crystal, symmetry, case, method, remark, result
hexagonal Al1 Cu1 Zr1, #194, -, DFT-LDA, -, lowest optical phonon at the zone centre (negative if imaginary) -118.4 cm⁻¹
NiSi2, Fm-3m, +3.6% biaxial strain in the (111) plane, HSE06 hybrid DFT, -, lowest optical phonon at the zone centre (negative if imaginary) 260.3 cm⁻¹
orthorhombic O4 Rh1 Sc1 Zn1, #74, -, HSEsol, -, calculated band gap 2.58 eV
Sn5Ge2Si3, Imm2, -, DFT (PBEsol), -, density of states within about 0.2 eV of the Fermi level 0.127 states/eV per atom
tetragonal Ca1 Ir2 P1 Si1, #107, -, HSE06 hybrid DFT, -, calculated band gap 0.00 eV
Sr2Sb2O5, C2/m, -, DFT (PBEsol), -, bulk modulus 46 GPa
triclinic O1 Se3 Te1, #1, -, HSE06 hybrid DFT, without LO-TO splitting, highest zone-center phonon 749 cm-1
hexagonal Cr1 Ir3 Mn3 V1, #187, -, DFT (PBEsol), -, volume 12.3 Å³/atom
cubic Ga1 Mg1 Zn1, #216, -, r2SCAN meta-GGA, -, lattice constant a 6.083 Å; density 4.705 g/cm³; mean distance to the nearest neighbour 2.634 Å
trigonal In1 Li1 Te2, #164, uniaxially strained by +0.75% along [112̄0], r2SCAN+rVV10, -, "energy relative to the unstrained cell 0.260 meV/atom; uniaxial stress, positive in tension 0.409 GPa"
orthorhombic Ba3 S1 Se3 Sr1, #47, -, r2SCAN+D3(BJ)-ATM, doubtful, electron effective mass 0.42 m_e
triclinic F2 Li1, #2, -, DFT (PBEsol), -, density 2.235 g/cm³; mean distance to the nearest neighbour 1.737 Å; lattice constant a 3.209 Å; lattice constant b 3.245 Å; lattice constant c 7.392 Å; mean distance from the F site to its first shell of neighbours 1.893 Å
Ni3SbSn2, P6/mmm, -, DFT (PBEsol), -, volume 16.9 Å³/atom
tetragonal Al1 Ga2 N1 P2, #119, -, PET-OMAD-S+D3(BJ) (machine-learned potential), -, shear modulus (Hill average) 50.93 GPa; Young's modulus (Hill average) 132.2 GPa; elastic constant C11 187.6 GPa; elastic constant C12 50.09 GPa; elastic constant C13 89.22 GPa; elastic constant C33 149.7 GPa
hexagonal Ag1 Cs1 Te1, #194, -, vdW-DF3-opt1, -, calculated band gap 0.43 eV
monoclinic Bi1 Sb3 Se6, #6, -, PET-OMat-S+D3(BJ) (machine-learned potential), without LO-TO splitting, highest zone-center phonon 202 cm-1
D019 MoCo₃, -, -, DFT-LDA, -, magnetic moment 0.00 μB/atom
hexagonal Ba1 Sb1, #187, -, DFT (PBEsol), -, elastic constant C44 17.96 GPa; Poisson's ratio (Hill average) 0.286; longitudinal speed of sound in a polycrystal 3.136 km/s; transverse speed of sound in a polycrystal 1.718 km/s; elastic Debye temperature 164.7 K
PbCdSnS3, P3m1, +0.75% biaxial strain in the (0001) plane, HISS, -, calculated band gap 1.11 eV
rhombohedral In1 S1, #166, "-3% equibiaxial strain in (0001), other strain components zero", rev-vdW-DF2, -, "energy relative to the unstrained cell 15.79 meV/atom; mean in-plane stress, positive in tension -3.248 GPa"
monoclinic Ag2 Br4 In1 Na1, #10, -, HSE06 hybrid DFT, without LO-TO splitting, highest zone-center phonon 124 cm-1
monoclinic Hf1 O8 Pb1 Sr4, #10, sheared by +2.25% between the [001] and [010] axes, DFT (PBEsol), without LO-TO splitting, highest zone-center phonon 617 cm-1
TiTa2Mo3, P4/mmm, -, EAM (force field), -, volume 16.6 Å³/atom
monoclinic Ba1 Br1 Cl1 H1, #6, "+1% equibiaxial strain in (001), other strain components zero", r2SCAN+D4, -, lowest optical phonon at the zone centre (negative if imaginary) 46.11 cm⁻¹; mean electronic relative permittivity 2.975; long-wavelength refractive index (mean over directions) 1.725